DFT results

MS2 run on B2 CoGa (Pm-3m), (110) face, thickness t = 6.1 Å finished: WF = 4.87 eV
PBEsol run on NiSi (Pmmn), (001) face, thickness t = 9.4 Å finished: WF = 4.57 eV [experiment: NiSi (Pnma): work function = 4.7 eV]
r²SCAN+D3(BJ) run on MgAg2, (001) film, t_film ≈ 10 Å, surface ∥ parent {0001}_hex, Al replacing the outermost Ag finished: WF = 3.93 eV
LDA run on MoPtNi (Imm2), (100) surface, 6.7 Å film finished: WF = 4.75 eV
r2SCAN run on ordered Hf0.2Ti0.8N (I4/m), (001) face, thickness t = 8.7 Å finished: WF = 2.56 eV
LDA run on HfZrNbN3 (Imm2), (010) surface, 6.7 Å film finished: WF = 2.58 eV
PBE run on HfWO4 (P4/mmm), (101) face, thickness t = 11.6 Å finished: WF = 3.82 eV
PBEsol run on Ni3In2Bi2 (C2/m), (110) face, thickness t = 11.9 Å finished: WF = 4.04 eV